First-principles data

Calculations on La2SeSPo (space group Cm) with optB86b-vdW (remark: doubtful: it includes the strain energy of another functional's geometry) yield a mixing energy relative to La2S2Po and La2Se2Po in the P-3m1 structure of 14.54 meV/atom.